DFT results

SrY2Te4 (P2/m), neutral Sr vacancy defect (Vac_Sr), 28-atom cell by LDA -> calculated largest eigenvalue gap in the neighborhood of the Fermi level 0.862 eV, calculated energy separation between the highest filled and lowest empty states 0.000 eV
Sn5Ge7 (P3m1), B-for-Ge substitution (B_Ge) (site 1 of 7), 1 in 21 by r2SCAN -> a-axis lattice constant 4.217 Å, lattice parameter c 21.17 Å, average distance from the impurity site to the 4 nearest atoms 2.210 Å, change in average atomic volume -2.471 %
1T-PtS2 (P-3m1) by HLE17 -> calculated largest eigenvalue gap in the neighborhood of the Fermi level 0.614 eV, calculated energy separation between the highest filled and lowest empty states 0.614 eV; vs measured: band gap = 0.95 eV
Sr2Pd4ZnSi3 (P-4m2) by PBEsol -> electronic DOS in a window of about ±0.4 eV centered on the Fermi energy 0.506 states/eV per atom
CdSn2Te3 (I4/mmm), neutral Cd vacancy defect (Vac_Cd), 30-atom cell by rev-vdW-DF2 -> electronic DOS in a window of about ±0.4 eV centered on the Fermi energy 0.324 states/eV per atom
TiNb2Si3Ge3 (C2) by PET-OMat-S (machine-learned potential) -> shear modulus (VRH average) 102.1 GPa, aggregate Young's modulus Y (VRH) 248.5 GPa, highest zone-center phonon frequency of the computed cell 339.6 cm⁻¹, TiNb2Ge6–TiNb2Si6 mixing energy (C222 endmembers as reference) 27.15 meV atom⁻¹, Voigt-Reuss-Hill Poisson ratio ν_VRH 0.217, longitudinal wave velocity of the polycrystalline aggregate 6.648 km s⁻¹
φ-AgIn2 (I4/mcm), (100) surface, 10.2 Å film by SevenNet-0 (machine-learned potential) -> surface energy σ 0.40 J/m²
NaLiTe (Pnma), (001) slab, 8.3 Å film by vdW-DF2 -> IP 3.96 eV
SrTi2Nb2O6 (P4/mmm), neutral Ti vacancy defect (Vac_Ti), 44-atom cell, from the pure elements by HSE06 (remark: doubtful: it includes the strain energy of another functional's geometry) -> ΔEf 4.79 eV
MoRu2Ni2 (I4mm), (110) slab, 3.7 Å film by HSE06 (remark: doubtful: it includes the strain energy of another functional's geometry) -> surface energy σ 2.55 J/m²
UNI (P4/nmm) by MACE-MPA-0 (machine-learned potential) (remark: doubtful: it includes the strain energy of another functional's geometry) -> heat of formation -1.41 eV/atom
ordered Sn0.5Ge0.25Si0.25 (P21/m), (010) slab, 4.3 Å film, hydrogen-capped by HSE06 -> IP 5.33 eV
CoPt2Pd (R-3m), (11-20) slab, 5.4 Å film by r2SCAN -> electron work function 5.06 eV
2H-SnS2 (P-3m1), neutral S-on-Sn antisite, 27-atom cell by r²SCAN+D3(BJ) -> calculated largest eigenvalue gap in the neighborhood of the Fermi level 1.717 eV, calculated energy separation between the highest filled and lowest empty states 1.717 eV; vs measured: undoped SnS2 (2H, P-3m1): band gap = 2.2 eV (indirect)
V4MoWNi2 (Cmmm) by r²SCAN+rVV10 -> electronic DOS in a window of about ±0.4 eV centered on the Fermi energy 1.146 states/eV per atom, V2MoNi–V2WNi mixing energy (P4/mmm endmembers as reference) 0.402 meV atom⁻¹
Ge7Si5 (Pm), neutral Si vacancy (site 2 of 5), 24-atom cell, Si-rich by HSE06 (remark: doubtful: it includes the strain energy of another functional's geometry) -> ΔEf 3.27 eV
TiW7 (Im-3m), Hf substituting for Ti, 1 in 4 by r2SCAN -> substitution energy E_sub 0.63 eV
CaGa2Ge (P4/mmm) by PBEsol -> volume 19.5 A^3/atom
UIrSi3 (I4mm), (100) slab, 6.2 Å film by MS0 -> electron work function 4.17 eV
Ti2OF5 (Imm2), S-for-O substitution (S_O), 1 in 4 by PBEsol -> a-axis lattice constant 5.492 Å, b 7.839 Å, lattice parameter c 5.492 Å, average distance from the impurity site to the 2 nearest atoms 2.158 Å, change in average atomic volume 3.383 %
MoRuGe, (11-20) film, about 8 Å thick (on the ordered crystal's own axes), with W for the outermost Ru by LDA -> electronic DOS in a window of about ±0.2 eV centered on the Fermi energy 0.705 states/eV per atom
Hf2FeNi6 (C2/m) by PBEsol -> electronic DOS in a window of about ±0.4 eV centered on the Fermi energy 0.960 states/eV per atom, spin polarization near EF -25.35 %, largest atomic spin magnetic moment 1.944 μ_B
TiMo3Te8 (Pmm2), neutral Mo-on-Te antisite defect (Mo_Te) (site 4 of 4), 24-atom cell by rVV10 -> electronic DOS in a window of about ±0.4 eV centered on the Fermi energy 0.624 states/eV per atom
La2Au4Ag3 (Fmmm) by r2SCAN -> a-axis lattice constant 5.540 Å, b 9.503 Å, lattice parameter c 14.78 Å, density 11.86 g/cc, average nearest-neighbor distance ⟨dNN⟩ 2.904 Å, separation of the closest pair of atoms 2.750 Å
ScHfRhZn (P4mm) by PBEsol (remark: without LO-TO splitting) -> highest Γ-point phonon frequency 237 cm⁻¹
V2Pt3Se5Te5 (Cm), sheet, 1 layer by HSE06+D3(BJ) -> net magnetic moment μ 0.17 Bohr magnetons per atom
Cu2FeAlO4 (P-3m1), (10-10) surface, 7.3 Å film by r²SCAN+rVV10 -> largest atomic spin magnetic moment 3.975 μ_B
Ba2SrZn3O6 (C2) by rigid-ion Morse (force field) -> shear modulus (VRH average) 28.92 GPa, aggregate Young's modulus Y (VRH) 77.13 GPa, highest zone-center phonon frequency of the computed cell 726.7 cm⁻¹, BaZnO2–SrZnO2 mixing energy (P3121 endmembers as reference) -0.845 meV atom⁻¹, Voigt-Reuss-Hill Poisson ratio ν_VRH 0.334, longitudinal wave velocity of the polycrystalline aggregate 4.585 km s⁻¹
HoCo2Si2 (I4/mmm) by PBEsol+U+SOC -> electronic DOS in a window of about ±0.2 eV centered on the Fermi energy 0.572 states/eV per atom, largest atomic spin magnetic moment 3.864 μ_B, maximum absolute m_orb over all atomic sites 3.226 μ_B
MoRu3Al2 (P4/mmm), Zn-for-Al substitution (Zn_Al), 1 in 8 by AM05 -> electronic DOS in a window of about ±0.4 eV centered on the Fermi energy 0.684 states/eV per atom
Rb2RuCl4Br2 (I4/mmm), (100) surface, 10.7 Å film by PBEsol -> electron work function 5.79 eV
Ta5Nb3O12 (P1) by PBEsol (remark: doubtful) -> electron band mass 1.91 m_0